Simulation summary

Within DFT-HSE06, Ag2InGaTe2Se2 [C2] is found to have a calculated smallest direct band-gap energy E_g,dir of 1.15 eV, a calculated fundamental gap including spin–orbit effects of 0.96 eV and a calculated lowest direct bandgap including spin-orbit interaction of 0.96 eV.
Pb1 S6 Ta3 [P6₃/mcm] was studied in DFT-r2SCAN, where its mean Bader effective charge Q_B of Pb equals 1.16 e, its mean Bader effective charge Q_B of Ta equals 1.72 e and its mean Bader effective charge Q_B of S equals -1.05 e.
Ga1 Sc1 Sr1 [P4/nmm] was studied in DFT-r2SCAN, where its magnitude of C_Q(Sc) equals 12.1 MHz, its highest pure quadrupole resonance frequency of scandium equals 2.60 MHz, its EFG tensor eigenvalue V_zz for Ga equals -4.57 ×10²¹ V/m², its EFG asymmetry parameter η at the Ga site equals 0.00, its magnitude of C_Q(Ga) equals 18.9 MHz and its highest pure quadrupole resonance frequency of gallium equals 9.46 MHz.
Al3 Pt1 Sn2 Y3 [P6̄2m] was studied in DFT-r2SCAN, where its nearest-neighbour bond length d(Pt–Al) equals 2.69 Å, its nearest-neighbour bond length d(Y–Pt) equals 2.90 Å and its nearest-neighbour bond length d(Al–Sn) equals 2.91 Å.
La2MgRhO6 [P-1] was studied in DFT-r2SCAN, where its magnetisation μ_0M equals 0.095 T and its spin polarisation P(E_F) equals -100 %.
Li1 Na3 Se8 U3 [R3̄m] was studied in r2SCAN+rVV10, where its formation energy equals -1.48 eV atom⁻¹.
Li2AgBiI6 [R3] was studied in r2SCAN+rVV10, where its EFG tensor eigenvalue V_zz for Ag equals 0.70 ×10²¹ V/m², its EFG asymmetry parameter η at the Ag site equals 0.00, its EFG tensor eigenvalue V_zz for Bi equals 1.55 ×10²¹ V/m², its EFG asymmetry parameter η at the Bi site equals 0.00, its magnitude of C_Q(Bi) equals 15.9 MHz and its highest pure quadrupole resonance frequency of bismuth equals 2.64 MHz.
Ag3 Ga6 Zn1 [P3̄m1] was studied in DFT-r2SCAN, where its volume per atom equals 16.9 Å^3/atom.